Calculated properties

cubic Ba₄Mo₆O₁₉ (I23), (110) surface by DFT-r2SCAN -> surface formation energy 0.7 J m-2
triclinic PbBi₆O₁₂ (P1̄), (120) surface by DFT-r2SCAN -> surface formation energy 0.5 J m-2
VMoN2 (P-6m2), (20-21) surface by DFT-r2SCAN -> surface formation energy 2.5 J m-2
YTa2O5N (Pna21), (101) surface by DFT-r2SCAN -> surface formation energy 1.5 J m-2